First-principles data

* LaH2I (space group P-3m1), +1.8% shear strain between [11-20] and [0001]: PET-MAD-S 1.6+D3(BJ) (machine-learned potential) (remark: without LO-TO splitting) highest Γ-point phonon frequency 1026 cm⁻¹
* triclinic InLiNa₂Br₂Cl₄ (space group P1, triclinic), [100] axis strained uniaxially by -0.8%: r2SCAN lattice parameter along the a axis 6.660 Å, cell length b 6.732 Å, cell parameter along the c axis 7.688 Å, D_calc 2.946 g/cc, mean NN distance 2.596 Å, min. Br–1NN distance 2.637 Å
* TiNiSi (space group P4/nmm): HSE06 (remark: doubtful: it includes the strain energy of another functional's geometry) formation energy per atom -0.80 eV/atom
* monoclinic CoFBr (space group P2₁/m, monoclinic): HISS maximum spin magnetic moment on a single atom 2.694 μ_B
* cubic AgPtTi₆ (space group Pm-3, cubic): WC (remark: doubtful: the average over energy may be far from the value at the Fermi level itself, and can even change the other way) electronic DOS in a window of about ±0.2 eV centered on the Fermi energy 1.213 states/eV per atom
* monoclinic Zn₄Sr₃BaO₈ (space group Pm, monoclinic): DD-RSH-CAM+SOC calculated Eg 5.33 eV
* tetragonal Mg₄CsPAs₂ (space group P4/mmm, tetragonal): r2SCAN+D3(BJ) formation energy per atom -0.83 eV/atom
* rhombohedral cobalt monosilicide (CoSi) (space group R-3m, rhombohedral): r2SCAN volume per atom 11.9 Å3/atom
* trigonal Mo₃TiS₄Te₄ (space group P3m1, trigonal), +1% [11-20] uniaxial strain, lateral dimensions fixed: LDA electronic DOS in a window of about ±0.4 eV centered on the Fermi energy 0.321 states/eV per atom
* orthorhombic Cd₇S₄Se₃ (space group Imm2, orthorhombic): PBEsol volume per atom 26.1 Å3/atom
* orthorhombic AlInAsSb (space group Pmm2, orthorhombic), [010] axis strained uniaxially by +2.4%: r2SCAN distance from arsenic to the furthest atom in its first coordination sphere 2.678 Å, mean transverse strain ε_trans -0.659 %
* tetragonal Al₂NiY (space group P4/mmm, tetragonal): LDA electronic DOS in a window of about ±0.4 eV centered on the Fermi energy 0.634 states/eV per atom